First-principles data

DFT-r2SCAN gives a (021)-oriented surface of Hf$_{3}$GeSi$_{5}$ (space group F222, #22) a surface energy σ of 1.7 J m-2. DFT-r2SCAN predicts that a (211)-oriented surface of AgLa$_{15}$O$_{24}$ (space group I4/m, #87) (remark: may be polar) has a surface energy σ of 1.1 J m-2.